Ta3Ru (space group Immm) was studied in PET-MAD-S 1.6 (machine-learned potential), where its energy relative to the P4/mmm phase equals 5.70 meV/atom.

Within PBEsol+D3(BJ), CaMg2CdO4 (space group Cmmm) (+3% biaxial strain in the (001) plane) is found to have a computed band gap of 1.86 eV.

Within DFT (PBEsol), CsKMg2As2 (space group P4mm) (remark: without LO-TO splitting) is found to have a highest phonon wavenumber at q = 0 (without LO–TO splitting) of 292 1/cm.

Within hybrid DFT (HSE06), LiThNSe (space group R-3m) (applied [11-20]–[1-100] shear of +4.5%) is found to have a wavenumber of the lowest-lying optical phonon at the Brillouin zone centre (negative if imaginary) of 83.95 1/cm.

VFeF6 (space group R-3) (-1% (0001) biaxial strain) was studied in MS-PBEl, where its D(E) averaged from about 0.2 eV below to about 0.2 eV above EF equals 0.650 states/eV per atom, its spin polarization near EF equals -100 % and its largest on-site spin moment equals 4.076 μ_B.

Mg4SSe2Te (space group P-4m2) was studied in PET-OMAD-S (machine-learned potential), where its cell volume per atom equals 26.8 Å3/atom.

dimolybdenum boride (space group P-31m) was studied in HISS, where its computed band gap equals 0.00 eV. Measurements on Mo2B (I4/mcm) find a band gap of 0 eV (a metal, no gap).

Li2ZnGeTe4 (space group I-42m) was studied in DFT (r2SCAN), where its electron effective mass m* equals 0.25 m₀.